{"formula": "monoclinic Cs₂Ac₂ZrSe₆", "sg": "C2/m", "xc": "r2SCAN+rVV10", "Cs-site V_zz [×10²¹ V/m²]": -9.06, "EFG asymmetry parameter η at the Cs site": 0.28, "Cs quadrupolar coupling constant C_Q (absolute value) [MHz]": 0.751, "max. NQR freq. (Cs) [MHz]": 0.160, "Ac-site V_zz [×10²¹ V/m²]": 13.1, "EFG asymmetry parameter η at the Ac site": 0.08}